[PET-MAD-S 1.6 (machine-learned potential)] LiAsSe2 (C2/m, no. 12), (110) slab, thickness t = 16.3 Å: γ_surf = 0.14 J/m2
[LAK] calcium dicarbide-I (I4/mmm, no. 139), (110) slab, thickness t = 8.1 Å: ionization potential (IP) = 5.23 eV
[DFT (PBE)] BaSrZrO4 (Cmcm, no. 63) (remark: doubtful: it includes the strain energy of another functional's geometry): heat of formation = -3.08 eV atom⁻¹
[GLLB-SC] ZnCd3Se4 (I-42m, no. 121), two-dimensional (2D) nanosheet, 2L: calculated E_g = 2.45 eV
[MACE-MPA-0 (machine-learned potential)] TiTaO4 (I41md), (110) surface, 9.5 Å film: γ_surf = 0.73 J/m2
[DFT (PBE)] Co2GaAl2 (P3m1, no. 156), (11-20) slab, thickness t = 6.0 Å (remark: doubtful: it includes the strain energy of another functional's geometry): γ_surf = 1.77 J/m2
[MS2] lithium selenogallate (I-42d, no. 122) (remark: doubtful: it includes the strain energy of another functional's geometry): heat of formation = -0.96 eV atom⁻¹
[PBEsol+D3(BJ)] InGaSeTe (R3m), sheet, 3 layers (remark: doubtful): ionization potential (IP) = 4.78 eV
[HSEsol] Cd3Zn2S5 (Cm, no. 8), (010) slab, thickness t = 6.0 Å: calculated E_g = 2.88 eV
[SevenNet-0+D3(BJ) (machine-learned potential)] hafnium titanate (C2/m, no. 12), (100) slab, thickness t = 5.0 Å: γ_surf = 1.17 J/m2
[HSE06 hybrid DFT] AgFeMo2O8 (P2) (remark: not the ground state): calculated maximum gap around the Fermi energy = 1.690 eV, calculated electronic gap between occupied and empty levels = 1.690 eV, highest spin magnetic moment among all atomic sites = 3.943 μ_B
[PBE+D3] AlIn3Ga2Se6, two-dimensional (2D) nanosheet (remark: doubtful: it includes the strain energy of another functional's geometry): heat of formation = -0.53 eV atom⁻¹